Calculated properties

Ba2 Nb1 O6 Ti1 (P4/mmm) by LDA → electronic DOS in a window of about ±0.2 eV centered on the Fermi energy 0.206 states/eV per atom
Au1 In3 (C2/m), -2.25% equibiaxial strain in (001) by PW91 (remark: doubtful) → mean magnitude of the group velocity on the Fermi surface 9.779 10⁵ m/s, strain energy E_s 3.289 meV per atom